compound, case, method, remark, result
adsorbate-free Ru(0001), "Cl atom (in Cl2Mo; bonded to Mo, and to Ru of the surface; one of 2 alike) of the adsorbed product of the step MoCl3* → MoCl2* + Cl* (earlier: MoCl5 dissociates at its bond to Cl, then the fragment gives Cl to the face), θ = 0.99 nm⁻²", r2SCAN+rVV10, the product may have lower forms, bond length Cl-Mo 2.36 Å; bond length Cl-Ru (to the surface) 2.55 Å; height above the adsorbate-free surface's top heavy atom 2.6 Å
hydroxylated α-Al2O3 (0001) facet with bridge-bonded OH at a surface concentration of 15.3/nm², "Cl atom (bonded to Mo; one of 3 alike) of intact adsorbed MoOCl4, θ = 0.73 nm⁻²", r2SCAN+rVV10, a bond of the surface opens, bond length Cl-Mo 2.29 Å; height above the adsorbate-free surface's top heavy atom 5.0 Å